Calculated properties

β-Si3N4(10-10) with 4.5 NH2 and 4.5 NH per nm², etch step (*N)2SiF2 + HF(g) + HF(g) → (*N)SiF3 + *NH + HF(g) (HF breaking the Si-N back bond, with a second HF as the proton's relay; once the site has reacted with 1 HF), 1.32 nm² cell / HSE06-D3(BJ)//r2SCAN+rVV10 with a ωB97M-V cluster correction (remark: r2SCAN+rVV10 missed its lab check on barriers; a higher saddle may lie on the way) / TS energy relative to isolated reactants: 0.40 eV / E(TS) − E(adsorbed products): 1.93 eV
W(NtBu)2(NMe2)2 adsorbed on bare Pt(111), coverage 0.60 per nm², intact / r2SCAN+rVV10 (remark: this method missed its lab check) / adsorption energy, negative when adsorption is favourable: -4.00 eV
adsorbed CH3 on chd-precovered (1.9 nm⁻²) Ru(0001), 1.59 nm² cell, chd: 1,3-cyclohexadiene / optB88-vdW//rev-vdW-DF2 (remark: the same calculation in rev-vdW-DF2 missed its lab check on clean surfaces) / surface binding energy of the adsorbate, Eb (negative if bound): -2.17 eV
4H-SiC, (Ga_Si + F_C) complex, 4H polytype, charge +2, on the Si site with 4 C at 1.89 to 1.90 Å and the C site with 4 Si at 1.89 Å / DFT-r2SCAN / avg. Bader charge (2 C sites, 3.2 Å from defect center): -2.76 e / Bader charge on a single C atom at 3.3 Å from the defect centre: -2.78 e / Bader charge on a single C atom at 3.4 Å from the defect centre: -2.78 e / avg. Bader charge (2 Si sites, 3.6 Å from defect center): 2.79 e / avg. Bader charge (2 Si sites, 3.9 Å from defect center): 2.76 e / avg. Bader charge (2 C sites, 3.9 Å from defect center): -2.77 e